Task: estimate the RPBE on r²SCAN+rVV10 geometries result for one Pb atom on a free-standing 1H-MoTe2 sheet with an O impurity on one Te site of the upper surface (remark: the same calculation in r2SCAN+rVV10 missed its lab check).
Answer: binding energy (at its deepest site, against the free atom, positive if bound) 0.55 eV and energy relative to an adatom on the pristine sheet (at its deepest site) 0.10 eV